Calculated properties

Crystal  System  Theory  Remark  ¹³⁹La isotropic hyperfine coupling constant [MHz]  Lanthanum-139 axial hyperfine parameter b (with A∥ = a + 2b) [MHz]
A-lanthanum oxide  Al-on-La substitution, charge -1, spin 1/2, about Cs symmetry, nucleus: La with 7 O at 2.35 to 2.70 Å, 8.62 Å from the atom with the most spin  DD-PBE0 on HSE06 geometries  hardly checked against measurements for such a metal; the cell is far too small for this state; the orbital term is left out, and may be large; the isotropic part lacks core polarization  13.7  -0.26